First-principles data

[rev-vdW-DF2] the reaction Rh(CH2CHCH2)* → Rh* + CH2CHCH2* on Rh(111) (remark: this method puts whole depositions too far uphill): reaction energy (each species adsorbed separately) = 0.16 eV
[RPBE//r²SCAN+rVV10] Ru(0001) with a terrace F coverage of 4.0 nm⁻², etch step *RuO3 + *F → RuO3F(g) (the Ru is an adatom, and takes F from the terrace), surface unit cell of 1.01 nm² (remark: not checked against measurements): reaction energy (to the adsorbed product in its lowest form found) = 0.59 eV
[RPBE//rev-vdW-DF2] CHC(a) → CH(a) + C(a), CoSi(100), Co/Si termination (remark: not checked against measurements; the surface itself rearranges): reaction energy (each species adsorbed separately) = 1.03 eV
[optB88-vdW//rev-vdW-DF2] the reaction MoF5* → MoF4* + F* on Mo(321) (remark: this method puts whole depositions too far uphill): reaction energy (each species adsorbed separately) = -1.43 eV
[optB88-vdW//rev-vdW-DF2] cyclo[C(CH2CH3)(SiH2)CHCHCHCH](ad) → C2H5C5H4(ad) + SiH2(ad) reaction on the Ni termination of δ-Ni2Si(100) (unit cell with b < a < c) (remark: not checked against measurements): reaction energy (each species adsorbed separately) = -0.13 eV
[optB88-vdW//rev-vdW-DF2] reaction Ti(N(CH3)2)2Cl* → Ti(N(CH3)2)Cl* + N(CH3)2* on Si-terminated C54-TiSi2(111) (remark: this method puts whole depositions too far uphill): reaction energy (each species adsorbed separately) = -0.16 eV
[HSE06-D3(BJ)//r²SCAN+rVV10] clean (2×1)-reconstructed Si0.75Ge0.25(001) under −1.0% epitaxial strain, matched to Si, reaction PH3(g) → PH2* + H* (dissociative adsorption) at the two atoms of one dimer (bare Ge and bare Ge), surface cell area 2.36 nm² (remark: not checked against measurements; one random arrangement of the alloy): reaction energy (from the separated reactants to the product) = -1.67 eV
[rev-vdW-DF2//r²SCAN+rVV10] SnO2(110) (rutile, P4_2/mnm, clean surface), etch step CHF3(g) → CF2 (near the surface, with no covalent bond to it) + F (on 1 Sn) + H (on 1 O) (CHF3 breaking its C-F bond), 1.29 nm² supercell (remark: not checked against measurements; sensitive to the slab's thickness; the product is barely a minimum): reaction energy (from the separated reactants to the product) = 0.14 eV